DFT results

Compound, Space group, Case, Theory, Young's modulus E in the linear elastic regime [GPa]
W5Si3, I4/mcm, "W5Si3-type structure, in tension along [001], other stresses relaxed", r2SCAN, 379
SiO2, P41212, "α-cristobalite structure, in tension along [001], other stresses relaxed", r2SCAN, 49